Calculated properties

Cs2CdCrBr6 in I4/mmm by r2SCAN+U+rVV10 → energy above hull 23 meV/atom, density 4.71 g/cm³